Calculated properties

Co3NiCu3 (I4mm, #107) / r²SCAN / volume: 11.1 Å³ per atom
Ni3Fe (P4/mmm, #123), (110) face, 5.2-Å-thick slab / r²SCAN / magnetic moment: 1.31 μB per atom
MnRuRh2Ga2 (Cm) / HSE06 / density of states within about 0.4 eV of the Fermi level: 0.332 states/eV per atom / spin polarisation near the Fermi level: 31.76 % / largest spin moment on one atom: 4.191 μB
cassiterite (SnO2), substitutional Li impurity at the Sn site, sublattice concentration 1/8 / PBEsol (remark: doubtful: the cell isn't fully relaxed) / net spin moment of the cell: 2.953 μB / largest spin moment on one atom: 0.380 μB
Hf4Sb2AsP, film with its surfaces parallel to the (11-20) planes, thickness ≈ 8 Å, N substituted for the outermost P / vdW-DF3-opt2 / work function: 4.15 eV
Sc3GaAl2N6 (Pm), neutral Sc-on-Al antisite (site 2 of 2), 24-atom cell, from the pure elements / PBEsol / formation energy: -1.47 eV
HfPdNiAl (P-6m2, #187), (11-20) face, 4.1-Å-thick slab / HSE06 / density of states within about 0.2 eV of the Fermi level: 0.574 states/eV per atom
BaIr8P4 (I4/m, #87), (110) face, 14.6-Å-thick slab / HSE06 (remark: doubtful: it includes the strain energy of another functional's geometry) / surface energy: 1.96 J/m²
Ir8Pt (I4/mmm, #139), (101) face, 13.9-Å-thick slab / HSE06 / work function: 5.26 eV
NpSi3 (P4/mmm, #123), substitutional Ta impurity at the Np site, sublattice concentration 1/8 / LDA (remark: doubtful: it includes the strain energy of another functional's geometry) / substitution energy: 1.54 eV
BaNi2Al9 (P6/mmm, #191), substitutional Cu impurity at the Ni site, sublattice concentration 1/4 / rev-vdW-DF2 (remark: doubtful: it includes the strain energy of another functional's geometry) / substitution energy: 1.58 eV
LaRu2P2 (I4/mmm, #139), (101) face, 7.5-Å-thick slab / PBEsol / mean distance to the nearest neighbour: 2.447 Å / distance between the film's outermost nuclei: 6.402 Å / shortest distance between two atoms: 2.255 Å
CaPd2Zn2 (I4/mmm, #139) / r²SCAN / calculated band gap: 0.00 eV
Zr2PtAu3 (P4mm, #99), substitutional Hf impurity at the Zr site (next to 6 Au and 4 Pt), sublattice concentration 1/8 / mBEEF (remark: doubtful: it includes the strain energy of another functional's geometry) / substitution energy: 0.03 eV
Ga6Al2P5As3 (Pm, #6), neutral vacancy on the Ga sublattice (site 3 of 6), 32-atom simulation cell, with respect to the elemental phases / TM (remark: doubtful: it includes the strain energy of another functional's geometry) / formation energy: 3.40 eV
La3ScSn12 (P4/mmm, #123), neutral vacancy on the La sublattice (site 1 of 2), 32-atom supercell / r²SCAN / mean outward shift of the defect site's first shell of neighbours: -0.150 Å / largest shift of a host atom: 0.226 Å